With r²SCAN, we obtain for HfTaCo5Ni [Immm] a G of 85 GPa and an elastic modulus (E) of 226 GPa.
With r²SCAN, we obtain for Sc₃Hf₂B₄N₃ [R3̄m, No. 166] a G of 197 GPa and an elastic modulus (E) of 459 GPa.
Calculations on Pt₂AuAl [P4/mmm, No. 123] with r²SCAN yield a G of 55 GPa and an elastic modulus (E) of 152 GPa.
With r²SCAN, we obtain for Ta₄PtZn₂ [Cmmm, No. 65] a G of 108 GPa and an elastic modulus (E) of 276 GPa.